Computed values

Li5OsO6 [C2/m, no. 12] was studied in r2SCAN, where its elastic constant (C44) equals 57.5 GPa, its elastic constant (C55) equals 59.3 GPa, its elastic constant (C66) equals 79.7 GPa, its elastic constant (C15) equals 23.5 GPa, its elastic constant (C25) equals -10.9 GPa and its elastic constant (C35) equals 4.0 GPa.

Within r2SCAN, SrMgZn2O4 [I-42m, no. 121] is found to have an energy above hull of 118 meV/atom, a cohesive energy of 4.42 eV/atom and a density of 5.02 g/cm³.

Within r2SCAN, BaSr(CN2)Br2 [Cm, no. 8] is found to have a mean Bader charge (Ba) of 1.58 e, a mean Bader charge (Sr) of 1.63 e, a mean Bader charge (C) of 1.69 e, a mean Bader charge (N) of -1.65 e and a mean Bader charge (Br) of -0.80 e.

The 121Sb Mössbauer spectrum of TaNbFe2Sb2 [Pm] was studied in r2SCAN, where its mean isomer shift against InSb equals 3.33 mm/s.